monoclinic Cs2TlVI6 (space group C2/m, No. 12)
functional: r2SCAN+U+rVV10
energy separation to the next valence band of the same spin: 0.00 eV

Li2FeTeO6 (space group P1)
functional: r2SCAN+U
energy separation to the next valence band of the same spin: 0.09 eV

orthorhombic Na2NiInF7 (space group Pnma, No. 62)
functional: r2SCAN+U
energy separation to the next valence band of the same spin: 0.00 eV

orthorhombic Ag2NiAlF7 (space group Imma, No. 74)
functional: r2SCAN+U
energy separation to the next valence band of the same spin: 0.00 eV

monoclinic MgMn2Fe2(PO4)4 (space group Pm, No. 6)
functional: r2SCAN+U
energy separation to the next valence band of the same spin: 0.58 eV

monoclinic Ag2MgMnO4 (space group P2/m, No. 10)
functional: r2SCAN+U
energy separation to the next valence band of the same spin: 0.03 eV

orthorhombic Rb2MnS2 (space group Ibam, No. 72)
functional: r2SCAN+rVV10
energy separation to the next valence band of the same spin: 0.00 eV

PrVO3 (space group P21/c)
functional: r2SCAN+U
energy separation to the next valence band of the same spin: 0.00 eV

triclinic C9H14Br5Cu2N (space group P-1, No. 2)
functional: r2SCAN+rVV10
energy separation to the next valence band of the same spin: 0.13 eV

monoclinic CrTiVSe4 (space group Cm, No. 8)
functional: DFT-r2SCAN
energy separation to the next valence band of the same spin: 0.30 eV

tetragonal RaAgF4 (space group I4/mcm, No. 140)
functional: DFT-r2SCAN
energy separation to the next valence band of the same spin: 0.00 eV

monoclinic Pb2Mn3(HPO4)2(PO4)2 (space group P21/c, No. 14)
functional: r2SCAN+U
energy separation to the next valence band of the same spin: 0.00 eV

triclinic SrCo(CO3)2 (space group P-1, No. 2)
functional: r2SCAN+U
energy separation to the next valence band of the same spin: 0.17 eV

rhombohedral Tl3Sc3NpSe8 (space group R-3m, No. 166)
functional: r2SCAN+rVV10
energy separation to the next valence band of the same spin: 0.56 eV

usovite-type Ba2CaCoFe2F14
functional: r2SCAN+U
energy separation to the next valence band of the same spin: 0.00 eV
ΔE to VB top of opposite spin: 0.78 eV

monoclinic Co2O(CO3)2 (space group C2, No. 5)
functional: r2SCAN+U
energy separation to the next valence band of the same spin: 0.04 eV

tetragonal SrV4O9 (space group P4/n, No. 85)
functional: r2SCAN+U
energy separation to the next valence band of the same spin: 0.00 eV

orthorhombic Ba4CaMo3O12 (space group Immm, No. 71)
functional: r2SCAN+U
energy separation to the next valence band of the same spin: 0.49 eV

rhombohedral Cs4CeAc3S8 (space group R-3m, No. 166)
functional: r2SCAN+rVV10
energy separation to the next valence band of the same spin: 1.90 eV
ΔE to VB top of opposite spin: 1.92 eV

FrMgCoF6 (space group Imma)
functional: r2SCAN+U
energy separation to the next valence band of the same spin: 0.01 eV

tetragonal K2RaIrO4 (space group I-4m2, No. 119)
functional: DFT-r2SCAN
energy separation to the next valence band of the same spin: 0.51 eV

monoclinic HfMoO4 (space group C2/m, No. 12)
functional: r2SCAN+U
energy separation to the next valence band of the same spin: 0.21 eV

Na3VSiO4(BO3) (space group P21/m)
functional: r2SCAN+U
energy separation to the next valence band of the same spin: 0.00 eV

cubic AgF3 (space group Im-3, No. 204)
functional: DFT-r2SCAN
energy separation to the next valence band of the same spin: 0.00 eV